First-principles data

formula & system & functional & remark & result \\
\hline
amorphous HfO$_2$ surface with an OH density of 6.7 nm⁻² & reaction C2H5* + H2O → C2H6O + H* at a full inhibitor layer of iodoethane (bound by EtI → C2H5* + I*; 1.7 per nm²), at a gas pressure of 10 Pa, in a 1.19 nm² simulation cell & transition-state theory on optB88-vdW//r²SCAN+rVV10 & r2SCAN+rVV10 missed its lab check on layers' densities and losses; one patch of a glass that a learned potential made; other bonds change too & log10(r$_{net}$ / s⁻¹) per site at 150 °C, competing reactions neglected -12.1; log10(r$_{net}$ / s⁻¹) per site at 250 °C, competing reactions neglected -9.6; log10(r$_{net}$ / s⁻¹) per site at 350 °C, competing reactions neglected -7.9; log10(r$_{net}$ / s⁻¹) per site at 450 °C, competing reactions neglected -6.7 \\
amorphous SiO$_2$ surface with an OH density of 4.1 nm⁻² & reaction O-H* + Ru(EtCp)(NC4H4) → O-Ru(EtCp)* + pyrrole (Ru(EtCp)(NC4H4) = (ethylcyclopentadienyl)(pyrrolyl)ruthenium) at a full inhibitor layer of (dimethylamino)trimethylsilane (bound by SiMe3(NMe2) + H* → SiC3H9* + C2H7N; 2.8 per nm²), less one molecule per cell,, at a gas pressure of 10 Pa, in a 1.45 nm² simulation cell & transition-state theory on HSE06-D3(BJ)//r²SCAN+rVV10 & not checked against measurements; from a constrained structure, not a true saddle; one patch of a glass that a learned potential made; the slab has a lower form; the top may be a constrained point on the way into the layer; with estimated vibrations & log10(r$_{net}$ / s⁻¹) per site at 150 °C, competing reactions neglected -9.2; log10(r$_{net}$ / s⁻¹) per site at 250 °C, competing reactions neglected -7.5; log10(r$_{net}$ / s⁻¹) per site at 350 °C, competing reactions neglected -6.6 \\